First-principles data

- amorphous 2:1:1 indium-gallium-zinc oxide, O atom (bonded to 2 In and 1 Zn at 1.95 to 2.16 Å), undefected host, quenched structure no. 3: HSE06 on r2SCAN geometries (remark: such values missed their lab check; a learned potential made the glass) quadrupole coupling C_Q of ¹⁷O 2.16 MHz
- amorphous 3:1:1 indium-gallium-zinc oxide, O atom (neighbours In at 2.04 Å (which has 5 O), In at 2.11 Å (5 O), In at 2.15 Å (6 O); 2.53 Å from the defect) at an O vacancy holding two H (charge 0; as two H on metals; the missing O was bonded to 3 In and 1 Ga; nearest metals Ga at 1.8 Å, In at 2.3 Å, In at 2.7 Å, In at 2.7 Å and In at 3.4 Å): LAK on r2SCAN geometries (remark: such values missed their lab check; a learned potential made the glass) quadrupole coupling C_Q of ¹⁷O 5.36 MHz, field-gradient asymmetry η 0.37
- amorphous InGaZnO4, O atom (bonded to 1 In, 1 Ga and 2 Zn; 3.39 Å from the defect) at an O vacancy holding one H (charge +1; as H on metal; the missing O was bonded to 1 In, 1 Ga and 1 Zn; nearest metals Ga at 1.7 Å, Zn at 2.1 Å, In at 2.3 Å, Zn at 2.8 Å and Zn at 3.0 Å): HSE06 on r2SCAN geometries (remark: such values missed their lab check; a learned potential made the glass) quadrupole coupling C_Q of ¹⁷O -1.35 MHz
- amorphous 4:2:3 indium-gallium-zinc oxide, O atom (bonded to 1 In and 2 Ga; 1.99 Å from the defect) at interstitial H (charge -1; as a hydroxyl; nearest metals Zn at 2.4 Å, Zn at 2.4 Å, Ga at 2.5 Å, Zn at 2.6 Å and Ga at 2.8 Å): LAK on r2SCAN geometries (remark: such values missed their lab check; a learned potential made the glass; it may ionize in a larger cell; metals trap two of the electrons, and in HSE06 such forms are almost never as stable as charge +1) quadrupole coupling C_Q of ¹⁷O 4.39 MHz
- In₂O₃ in the amorphous state, O atom (bonded to 4 In; 2.81 Å from the defect) at interstitial H (charge +1; as a hydroxyl; nearest metals In at 2.4 Å, In at 2.4 Å, In at 2.8 Å, In at 2.9 Å and In at 3.3 Å): DFT (r2SCAN) (remark: such values missed their lab check; a learned potential made the glass) quadrupole coupling C_Q of ¹⁷O 2.40 MHz, field-gradient asymmetry η 0.57
- In-Zn-O in the amorphous phase (In:Zn at. ratio 1:3), O atom (bonded to 1 In and 3 Zn at 1.88 to 2.28 Å), undefected host, quenched structure no. 3: DFT (r2SCAN) (remark: such values missed their lab check; a learned potential made the glass) quadrupole coupling C_Q of ¹⁷O 2.99 MHz, field-gradient asymmetry η 0.23
- amorphous In-Ga-Zn oxide (In:Ga:Zn = 1:3:2), O atom (bonded to 1 Ga and 3 Zn; 3.00 Å from the defect) at an O vacancy holding one H (charge +1; as H on metal; the missing O was bonded to 1 In, 1 Ga and 2 Zn; nearest metals Ga at 1.7 Å, Zn at 2.1 Å, Zn at 2.3 Å, In at 2.8 Å and Ga at 3.5 Å): HSE06 on r2SCAN geometries (remark: such values missed their lab check; a learned potential made the glass) quadrupole coupling C_Q of ¹⁷O 2.90 MHz
- amorphous 10:1:1 indium-gallium-zinc oxide, O atom (bonded to 3 In and 1 Zn at 2.00 to 2.49 Å), undefected host, quenched structure no. 1: HSE06 on r2SCAN geometries (remark: such values missed their lab check; a learned potential made the glass) quadrupole coupling C_Q of ¹⁷O 1.86 MHz
- amorphous 2:1:2 indium-gallium-zinc oxide, O atom (bonded to 2 Ga and 1 Zn at 1.79 to 1.99 Å), undefected host, quenched structure no. 4: LAK on r2SCAN geometries (remark: such values missed their lab check; a learned potential made the glass) quadrupole coupling C_Q of ¹⁷O -4.35 MHz
- In-Zn-O in the amorphous phase (In:Zn at. ratio 1:5), O atom (bonded to 4 Zn; 3.59 Å from the defect) at an O vacancy holding two H (charge +2; as one H on metal and a hydroxyl; the missing O was bonded to 1 In and 3 Zn; nearest metals Zn at 1.9 Å, Zn at 2.2 Å, In at 2.3 Å, Zn at 2.8 Å and Zn at 3.1 Å): DFT (r2SCAN) (remark: such values missed their lab check; a learned potential made the glass) quadrupole coupling C_Q of ¹⁷O -2.36 MHz, field-gradient asymmetry η 0.81
- In-Ga-O in the amorphous phase (In:Ga at. ratio 1:5), O atom (bonded to 4 Ga; 2.31 Å from the defect) at interstitial H (charge -1; as H on metal; nearest metals Ga at 1.7 Å, Ga at 1.8 Å, Ga at 2.3 Å, Ga at 2.8 Å and In at 3.3 Å): HSE06 on r2SCAN geometries (remark: such values missed their lab check; a learned potential made the glass; usually not the lowest form at this charge) quadrupole coupling C_Q of ¹⁷O -3.20 MHz
- amorphous 5:1:3 indium-gallium-zinc oxide, O atom (bonded to 2 In and 2 Zn at 1.97 to 2.19 Å), undefected host, quenched structure no. 3: HSE06 on r2SCAN geometries (remark: such values missed their lab check; a learned potential made the glass) quadrupole coupling C_Q of ¹⁷O 1.57 MHz
- In-Zn-O in the amorphous phase (In:Zn at. ratio 1:1), O atom (bonded to 4 In at 2.09 to 2.45 Å), undefected host, quenched structure no. 3: r2SCAN with semicore states (remark: such values missed their lab check; a learned potential made the glass) quadrupole coupling C_Q of ¹⁷O -2.15 MHz
- In-Zn-O in the amorphous phase (In:Zn at. ratio 2:1), O atom (bonded to 3 In and 1 Zn at 1.91 to 2.34 Å), undefected host, quenched structure no. 1: r2SCAN with semicore states (remark: such values missed their lab check; a learned potential made the glass) quadrupole coupling C_Q of ¹⁷O 1.71 MHz
- amorphous 1:1:2 indium-gallium-zinc oxide, O atom (bonded to 2 In, 1 Ga and 1 Zn; 2.81 Å from the defect) at an O vacancy holding one H (charge -1; as H on metal; the missing O was bonded to 1 Ga and 2 Zn; nearest metals Zn at 1.6 Å, Zn at 1.9 Å, Ga at 2.0 Å, Zn at 2.9 Å and Ga at 3.3 Å): LAK on r2SCAN geometries (remark: such values missed their lab check; a learned potential made the glass; it may ionize in a larger cell; metals trap two of the electrons, and in HSE06 such forms are almost never as stable as charge +1) quadrupole coupling C_Q of ¹⁷O 3.70 MHz
- In-Zn-O in the amorphous phase (In:Zn at. ratio 1:2), O atom (bonded to 1 In and 3 Zn at 1.95 to 2.32 Å), undefected host, quenched structure no. 1: HSE06 on r2SCAN geometries (remark: such values missed their lab check; a learned potential made the glass) quadrupole coupling C_Q of ¹⁷O -1.92 MHz
- Ga₂O₃ in the amorphous state, O atom (bonded to 3 Ga; 2.46 Å from the defect) at an O vacancy holding one H (charge -1; as H on metal; the missing O was bonded to 3 Ga; nearest metals Ga at 1.3 Å, Ga at 1.6 Å, Ga at 2.6 Å, Ga at 3.5 Å and Ga at 3.5 Å): HSE06 on r2SCAN geometries (remark: such values missed their lab check; a learned potential made the glass; metals trap two of the electrons, and in HSE06 such forms are almost never as stable as charge +1) quadrupole coupling C_Q of ¹⁷O 4.59 MHz
- amorphous 4:1:1 indium-gallium-zinc oxide, O atom (bonded to 3 In and 1 Zn at 1.92 to 2.24 Å), undefected host, quenched structure no. 4: r2SCAN with semicore states (remark: such values missed their lab check; a learned potential made the glass) quadrupole coupling C_Q of ¹⁷O 2.53 MHz
- amorphous 3:1:2 indium-gallium-zinc oxide, O atom (bonded to 1 In, 1 Ga and 1 Zn; to 1 In, 1 Ga and 2 Zn without the defect; 3.50 Å from the defect) at interstitial H (charge -1; as a hydroxyl; nearest metals Zn at 2.5 Å, Ga at 2.9 Å, In at 2.9 Å, Ga at 2.9 Å and In at 3.0 Å): DFT (r2SCAN) (remark: such values missed their lab check; a learned potential made the glass; it may ionize in a larger cell; metals trap two of the electrons, and in HSE06 such forms are almost never as stable as charge +1) quadrupole coupling C_Q of ¹⁷O -3.13 MHz, field-gradient asymmetry η 0.72